Calculated properties

Co3Si [P63/mmc], Ag(Si) center, 1 of 6 replaced by r²SCAN (remark: doubtful: the cells may be in different spin or electronic states, so their differences needn't come from the stated change) => density of states within about 0.4 eV of the Fermi level 0.934 states/eV per atom
MgHgS2 [Pmc21], (110) surface, 10.6 Å film by HSEsol => electron affinity 4.15 eV
CaPtAl [P4/nmm], (100) face, 8.4 Å slab by r²SCAN => work function 3.45 eV
Ru5Ni3 [P-6m2] by SevenNet-0 (machine-learned potential) (remark: without LO-TO splitting) => top optical phonon 284 cm⁻¹